Calculated properties

compound & symmetry & method & result \\
\hline
CuDy2RbSe4 & Cmcm, no. 63 & r2SCAN+rVV10 & unsigned quadrupole coupling constant (QCC) of Cu 13.7 MHz; highest pure quadrupole resonance frequency of copper 7.83 MHz \\
Sc2NiBaS4 & Cmcm, no. 63 & r²SCAN & unsigned quadrupole coupling constant (QCC) of Ni 11.1 MHz; highest pure quadrupole resonance frequency of nickel 5.56 MHz; electric field gradient V_zz at Sc -1.44 ×10²¹ V/m²; EFG asymmetry parameter η at the Sc site 0.99; unsigned quadrupole coupling constant (QCC) of Sc 7.67 MHz; highest pure quadrupole resonance frequency of scandium 1.47 MHz \\
TaFe9Al2 & P4/mmm & r²SCAN & unsigned quadrupole coupling constant (QCC) of Al 0.415 MHz; highest pure quadrupole resonance frequency of aluminum 0.125 MHz \\
InMg2N & P63/mmc, no. 194 & r²SCAN & unsigned quadrupole coupling constant (QCC) of In 153 MHz; highest pure quadrupole resonance frequency of indium 25.5 MHz; electric field gradient V_zz at N 2.68 ×10²¹ V/m²; EFG asymmetry parameter η at the N site 0.00; unsigned quadrupole coupling constant (QCC) of N 1.32 MHz; highest pure quadrupole resonance frequency of nitrogen 0.992 MHz \\
Na2CuAsO7C & P21/m, no. 11 & r²SCAN & unsigned quadrupole coupling constant (QCC) of Cu 17.5 MHz; highest pure quadrupole resonance frequency of copper 9.28 MHz; electric field gradient V_zz at C 2.94 ×10²¹ V/m²; EFG asymmetry parameter η at the C site 0.33; electric field gradient V_zz at As 1.26 ×10²¹ V/m²; EFG asymmetry parameter η at the As site 0.16 \\
PtCuAsSe2 & Cmc21, no. 36 & r²SCAN & unsigned quadrupole coupling constant (QCC) of As 117 MHz; highest pure quadrupole resonance frequency of arsenic 58.7 MHz \\
TiH2P2O6 & P-3, no. 147 & r2SCAN+U+rVV10 & unsigned quadrupole coupling constant (QCC) of H 0.116 MHz; highest pure quadrupole resonance frequency of hydrogen 0.087 MHz; electric field gradient V_zz at P -3.53 ×10²¹ V/m²; EFG asymmetry parameter η at the P site 0.00; electric field gradient V_zz at O 8.94 ×10²¹ V/m²; EFG asymmetry parameter η at the O site 0.10 \\
MgBaGeSe4 & P21/m, no. 11 & r2SCAN+rVV10 & unsigned quadrupole coupling constant (QCC) of Mg 9.64 MHz; highest pure quadrupole resonance frequency of magnesium 2.87 MHz; electric field gradient V_zz at Ge 3.83 ×10²¹ V/m²; EFG asymmetry parameter η at the Ge site 0.21; unsigned quadrupole coupling constant (QCC) of Ge 18.2 MHz; highest pure quadrupole resonance frequency of germanium 3.02 MHz \\
Sr2BaSbN & P4/mmm, no. 123 & r2SCAN+rVV10 & unsigned quadrupole coupling constant (QCC) of Sr 153 MHz; highest pure quadrupole resonance frequency of strontium 25.5 MHz; electric field gradient V_zz at Sb 8.77 ×10²¹ V/m²; EFG asymmetry parameter η at the Sb site 0.00; unsigned quadrupole coupling constant (QCC) of Sb 115 MHz; highest pure quadrupole resonance frequency of antimony 34.5 MHz \\
Ni2MgSi2 & I4/mmm, no. 139 & r²SCAN & unsigned quadrupole coupling constant (QCC) of Ni 0.315 MHz; highest pure quadrupole resonance frequency of nickel 0.157 MHz; electric field gradient V_zz at Si -0.73 ×10²¹ V/m²; EFG asymmetry parameter η at the Si site 0.00 \\
MoTiHfO6 & P42nm, no. 102 & r2SCAN+U & unsigned quadrupole coupling constant (QCC) of Ti 14.9 MHz; highest pure quadrupole resonance frequency of titanium 3.15 MHz; electric field gradient V_zz at Mo -16.7 ×10²¹ V/m²; EFG asymmetry parameter η at the Mo site 0.59; unsigned quadrupole coupling constant (QCC) of Mo 8.86 MHz; highest pure quadrupole resonance frequency of molybdenum 2.51 MHz \\
Ba(BrO3)2·H2O & C2/c, no. 15 & r²SCAN & unsigned quadrupole coupling constant (QCC) of H 0.267 MHz; highest pure quadrupole resonance frequency of hydrogen 0.208 MHz; electric field gradient V_zz at Br -45.9 ×10²¹ V/m²; EFG asymmetry parameter η at the Br site 0.03; unsigned quadrupole coupling constant (QCC) of Br 343 MHz; highest pure quadrupole resonance frequency of bromine 171 MHz \\